MgCN2 (No. 166) by r²SCAN shifted to the HSE06 gap => direct absorption onset at α = 1 μm⁻¹ 6.28 eV, calculated onset–gap separation (E_onset − E_gap) 1.20 eV, direct absorption onset at α = 10 μm⁻¹ 6.69 eV, α_direct at λ = 589 nm 0.00 per μm, ideal solar cell efficiency η (thickness L = 0.5 μm, direct absorption) 0.0 %
Pd6AlSb2 (P-62m) by r²SCAN => total DOS at the Fermi energy calculated with SOC 0.18 per eV per atom
CsLaPdO3 (No. 12) by r²SCAN => nearest-neighbour Pd–O distance 2.02 Å, nearest-neighbour La–O distance 2.42 Å, nearest-neighbour Cs–O distance 2.93 Å
PtAg3 (C2/m) by r²SCAN => mean atoms-in-molecules (AIM) basin volume for Pt 18.9 Å^3, mean atoms-in-molecules (AIM) basin volume for Ag 15.9 Å^3